Computed values

isolated Zn adatom on fully H-terminated diamond(111), one H per top C atom by transition-state theory on r2SCAN+rVV10 (remark: this method missed its lab check on barriers; a barrier under about 0.01 eV isn't resolved; the prefactor is assumed, and may be tenfold off; only a scale, as the barrier is under 3 kT) -> rate per path of hopping in the easiest direction (25 °C) 5.7e+12 s⁻¹, rate per path of hopping in the easiest direction (100 °C) 7.3e+12 s⁻¹, rate per path of hopping in the easiest direction (250 °C) 1e+13 s⁻¹, rate per path of hopping in the easiest direction (400 °C) 1.4e+13 s⁻¹
single Pt adatom on clean NiAl(110) by transition-state theory on rev-vdW-DF2 with r2SCAN+rVV10's prefactor (remark: the same calculation in r2SCAN+rVV10 missed its lab check on barriers) -> rate per path of hopping in the easiest direction (25 °C) 12000 s⁻¹, rate per path of hopping in the easiest direction (100 °C) 530000 s⁻¹, rate per path of hopping in the easiest direction (250 °C) 4.1e+07 s⁻¹, rate per path of hopping in the easiest direction (400 °C) 4.5e+08 s⁻¹
one adsorbed Cu atom on an Ag(100) substrate by transition-state theory on PBEsol with r2SCAN+rVV10's prefactor (remark: the same calculation in r2SCAN+rVV10 missed its lab check on barriers) -> rate per path of hopping in the easiest direction (25 °C) 1.1 s⁻¹, rate per path of hopping in the easiest direction (100 °C) 360 s⁻¹, rate per path of hopping in the easiest direction (250 °C) 270000 s⁻¹, rate per path of hopping in the easiest direction (400 °C) 1e+07 s⁻¹
a single Hf adatom on bare θ-TaN(0001), ending in Ta by transition-state theory on rev-vdW-DF2 (remark: the same calculation in r2SCAN+rVV10 missed its lab check on barriers) -> rate per path of hopping in the easiest direction (25 °C) 3.6e+08 s⁻¹, rate per path of hopping in the easiest direction (100 °C) 2e+09 s⁻¹, rate per path of hopping in the easiest direction (250 °C) 1.4e+10 s⁻¹, rate per path of hopping in the easiest direction (400 °C) 4e+10 s⁻¹
one adsorbed Y atom on an Hf(0001) substrate by transition-state theory on RPBE with PBEsol's prefactor (remark: the same calculation in r2SCAN+rVV10 missed its lab check on barriers; the slab's magnetism may be an artefact; only a scale, as the barrier is under 3 kT) -> rate per path of hopping in the easiest direction (100 °C) 1.1e+11 s⁻¹, rate per path of hopping in the easiest direction (250 °C) 2.4e+11 s⁻¹, rate per path of hopping in the easiest direction (400 °C) 3.7e+11 s⁻¹
Ge/1T-PtS2 monolayer (single adatom) by transition-state theory on rev-vdW-DF2 with r2SCAN+rVV10's prefactor (remark: the same calculation in r2SCAN+rVV10 missed its lab check on barriers) -> rate per path of hopping in the easiest direction (25 °C) 2.4e+10 s⁻¹, rate per path of hopping in the easiest direction (100 °C) 5.9e+10 s⁻¹
one adsorbed Pd atom on an Ir(100) substrate by transition-state theory on RPBE with r2SCAN+rVV10's prefactor (remark: the same calculation in r2SCAN+rVV10 missed its lab check on barriers) -> rate per path of hopping in the easiest direction (25 °C) 1.0 s⁻¹, rate per path of hopping in the easiest direction (100 °C) 320 s⁻¹, rate per path of hopping in the easiest direction (250 °C) 230000 s⁻¹, rate per path of hopping in the easiest direction (400 °C) 8.7e+06 s⁻¹
single ruthenium adatom on one pseudomorphic layer of Ru on Pt(111) by transition-state theory on r2SCAN+rVV10 with PBEsol's prefactor (remark: not checked against measurements; the slab's magnetism may be an artefact; the added element's arrangement is assumed) -> rate per path of hopping in the easiest direction (25 °C) 6600 s⁻¹, rate per path of hopping in the easiest direction (100 °C) 370000 s⁻¹, rate per path of hopping in the easiest direction (250 °C) 3.7e+07 s⁻¹, rate per path of hopping in the easiest direction (400 °C) 4.6e+08 s⁻¹
one adsorbed Al atom on an Ru(10-10) substrate by transition-state theory on r2SCAN+rVV10 with PBEsol's prefactor (remark: this method missed its lab check on barriers; the slab's magnetism may be an artefact; the prefactor is assumed, and may be tenfold off) -> rate per path of hopping in the easiest direction (25 °C) 1.6e+06 s⁻¹, rate per path of hopping in the easiest direction (100 °C) 3.2e+07 s⁻¹, rate per path of hopping in the easiest direction (250 °C) 9.3e+08 s⁻¹, rate per path of hopping in the easiest direction (400 °C) 6.1e+09 s⁻¹
a single In adatom on bare Ge(100), with buckled dimers (p(2×2)) by transition-state theory on PBEsol with r2SCAN+rVV10's prefactor (remark: the same calculation in r2SCAN+rVV10 missed its lab check on barriers; the search for paths was incomplete; the prefactor is assumed, and may be tenfold off; only a scale, as the barrier is under 3 kT) -> rate per path of hopping in the easiest direction (400 °C) 1.4e+11 s⁻¹
W/Ta(110) (single adatom, 3% biaxial compression) by transition-state theory on PBEsol with r2SCAN+rVV10's prefactor (remark: not checked against measurements) -> rate per path of hopping in the easiest direction (25 °C) 0.92 s⁻¹, rate per path of hopping in the easiest direction (100 °C) 280 s⁻¹, rate per path of hopping in the easiest direction (250 °C) 190000 s⁻¹, rate per path of hopping in the easiest direction (400 °C) 7e+06 s⁻¹
Au/Cu(110) (single adatom, 1.5% biaxial compression) by transition-state theory on RPBE with r2SCAN+rVV10's prefactor (remark: not checked against measurements) -> rate per path of hopping in the easiest direction (25 °C) 2.1e+06 s⁻¹, rate per path of hopping in the easiest direction (100 °C) 3.2e+07 s⁻¹, rate per path of hopping in the easiest direction (250 °C) 7e+08 s⁻¹, rate per path of hopping in the easiest direction (400 °C) 3.9e+09 s⁻¹
one adsorbed In atom on an Rh(111) substrate by transition-state theory on RPBE with PBEsol's prefactor (remark: the same calculation in r2SCAN+rVV10 missed its lab check on barriers; only a scale, as the barrier is under 3 kT) -> rate per path of hopping in the easiest direction (25 °C) 1.7e+11 s⁻¹, rate per path of hopping in the easiest direction (100 °C) 2.5e+11 s⁻¹, rate per path of hopping in the easiest direction (250 °C) 4e+11 s⁻¹, rate per path of hopping in the easiest direction (400 °C) 5.2e+11 s⁻¹
Sn adatom on bare TiN(111), Ti-terminated by transition-state theory on rev-vdW-DF2 (remark: the same calculation in r2SCAN+rVV10 missed its lab check on barriers; the program warned about an electronic state) -> rate per path of hopping in the easiest direction (25 °C) 1.3e+10 s⁻¹, rate per path of hopping in the easiest direction (100 °C) 3.4e+10 s⁻¹
a single P adatom on monolayer h-BN by transition-state theory on rev-vdW-DF2 (remark: the same calculation in r2SCAN+rVV10 missed its lab check on barriers; the search for paths was incomplete; functionals disagree on its spin; the prefactor is assumed, and may be tenfold off; only a scale, as the barrier is under 3 kT) -> rate per path of hopping in the easiest direction (25 °C) 5.7e+12 s⁻¹, rate per path of hopping in the easiest direction (100 °C) 7.3e+12 s⁻¹, rate per path of hopping in the easiest direction (250 °C) 1e+13 s⁻¹, rate per path of hopping in the easiest direction (400 °C) 1.4e+13 s⁻¹
one adsorbed Bi atom on an Mg(0001) substrate by transition-state theory on r2SCAN+rVV10 (remark: this method missed its lab check on barriers; only a scale, as the barrier is under 3 kT) -> rate per path of hopping in the easiest direction (100 °C) 7.9e+10 s⁻¹, rate per path of hopping in the easiest direction (250 °C) 1.7e+11 s⁻¹, rate per path of hopping in the easiest direction (400 °C) 2.7e+11 s⁻¹
single Mo adatom on W-substituted Al(111) (W in 1/4 of the top layer) by transition-state theory on RPBE with r2SCAN+rVV10's prefactor (remark: not checked against measurements; the adatom is partly embedded, or the surface buckles under it; the added element's arrangement is assumed) -> rate per path of hopping in the easiest direction (25 °C) 1.1e-24 s⁻¹, rate per path of hopping in the easiest direction (100 °C) 3e-17 s⁻¹, rate per path of hopping in the easiest direction (250 °C) 8.8e-09 s⁻¹, rate per path of hopping in the easiest direction (400 °C) 0.00044 s⁻¹
a single Au adatom on Mo(110) under 3% of biaxial compression by transition-state theory on r2SCAN+rVV10 (remark: not checked against measurements) -> rate per path of hopping in the easiest direction (25 °C) 4e+07 s⁻¹, rate per path of hopping in the easiest direction (100 °C) 2.6e+08 s⁻¹, rate per path of hopping in the easiest direction (250 °C) 2.2e+09 s⁻¹, rate per path of hopping in the easiest direction (400 °C) 7.3e+09 s⁻¹
single Mn adatom on one-layer MoTe2 by transition-state theory on PBEsol with r2SCAN+rVV10's prefactor (remark: the same calculation in r2SCAN+rVV10 missed its lab check on barriers; a closer site of lower spin may have been missed) -> rate per path of hopping in the easiest direction (25 °C) 1.5e+07 s⁻¹, rate per path of hopping in the easiest direction (100 °C) 1.9e+08 s⁻¹, rate per path of hopping in the easiest direction (250 °C) 3.4e+09 s⁻¹, rate per path of hopping in the easiest direction (400 °C) 1.7e+10 s⁻¹
one adsorbed Bi atom on an Nb(110) substrate by transition-state theory on r2SCAN+rVV10 (remark: this method missed its lab check on barriers) -> rate per path of hopping in the easiest direction (25 °C) 1e+07 s⁻¹, rate per path of hopping in the easiest direction (100 °C) 1.1e+08 s⁻¹, rate per path of hopping in the easiest direction (250 °C) 1.5e+09 s⁻¹, rate per path of hopping in the easiest direction (400 °C) 6.7e+09 s⁻¹
single In adatom on Si(100)-(2×1), with one OH and one H on each dimer, and every OH on the same side of the row by transition-state theory on rev-vdW-DF2 with r2SCAN+rVV10's prefactor (remark: the same calculation in r2SCAN+rVV10 missed its lab check on barriers) -> rate per path of hopping in the easiest direction (25 °C) 270 s⁻¹, rate per path of hopping in the easiest direction (100 °C) 24000 s⁻¹, rate per path of hopping in the easiest direction (250 °C) 4.1e+06 s⁻¹, rate per path of hopping in the easiest direction (400 °C) 7.1e+07 s⁻¹
one adsorbed Ta atom on an Pd(111) substrate by transition-state theory on PBEsol (remark: the same calculation in r2SCAN+rVV10 missed its lab check on barriers; the prefactor is assumed, and may be tenfold off) -> rate per path of hopping in the easiest direction (25 °C) 3e+11 s⁻¹